Calculated properties

a K2PdSnS4(110) slab (I4/mcm) was studied in r²SCAN+rVV10, where its surface formation energy equals 0.38 J/m2.

Within r²SCAN, an ordered Ga0.5Al1.5O3(101) slab (P2_1) is found to have a surface formation energy of 1.86 J/m2.

Within r²SCAN, the (111) surface of Rh2ZnGa (Fm-3m) is found to have a surface formation energy of 2.21 J/m2.

a Ca6RhCu5As6(10-12) slab (P-62m) was studied in r²SCAN, where its surface formation energy equals 1.03 J/m2.

Within r²SCAN, a Ti3Co4Be7Si(001) slab (Immm) (no spin) is found to have a surface formation energy of 2.44 J/m2.

a SbSeBr(103) slab (P2_1/m) was studied in r²SCAN+D4, where its surface formation energy equals 0.20 J/m2.

Within r²SCAN+rVV10, a Ba5Bi2O2(102) slab (P4/mmm) (remark: may be polar) is found to have a surface formation energy of 0.66 J/m2.

Within r²SCAN, a BaSrGe3(010) slab (Cmcm) is found to have a surface formation energy of 0.44 J/m2.

a Sc23MoTeSe23S24(010) slab (P1) was studied in r²SCAN, where its surface formation energy equals 0.31 J/m2.

Within r²SCAN, a CaGeO3(001) slab (I4_1/a) (remark: may be polar) is found to have a surface formation energy of 1.37 J/m2.

an YB3O6(1-10) slab (P-1) was studied in r²SCAN+rVV10, where its surface formation energy equals 0.86 J/m2.

Within r²SCAN+rVV10, a CuAl3PN5(107) slab (I-42m) (remark: may be polar) is found to have a surface formation energy of 2.69 J/m2.

Within r²SCAN, the (0001) surface of Mn2Co8Ir10B (P-6m2) is found to have a surface formation energy of 1.65 J/m2.

a Li2S(310) slab (P4_2/mnm) was studied in r²SCAN (remark: perhaps lowered by a distortion), where its surface formation energy equals 0.45 J/m2.

a Pb4Ru4O13(211) slab (F-43m) was studied in r²SCAN+rVV10, where its surface formation energy equals 1.27 J/m2.

The (1-10) surface of K2PbSnBr2Cl4 (P1) was studied in r²SCAN+rVV10, where its surface formation energy equals 0.25 J/m2.

Within r²SCAN, the (110) surface of Al7RhO12 (P-1) is found to have a surface formation energy of 0.88 J/m2.

a wolframite-type InVO4(010) slab (another cut) was studied in r²SCAN+rVV10, where its surface formation energy equals 0.91 J/m2.

Within r²SCAN+rVV10, an ordered In0.75Ga0.25Sb(110) slab (P-43m) is found to have a surface formation energy of 0.57 J/m2.

a KSnCl3(100) slab (Pnma) was studied in r²SCAN+rVV10, where its surface formation energy equals 0.17 J/m2.

Within r²SCAN+rVV10, a β-NaFeO2-type LiInSe2(100) slab is found to have a surface formation energy of 0.55 J/m2.

Within r²SCAN, the (01-12) surface of Hf9N4S8 (P-3m1) is found to have a surface formation energy of 0.92 J/m2.

Within r²SCAN, the (112) surface of Sc2Ru4SnTe (P4/mmm) is found to have a surface formation energy of 1.77 J/m2.

a Ga2Te5(101) slab (I4/m) was studied in r²SCAN+rVV10, where its surface formation energy equals 0.43 J/m2.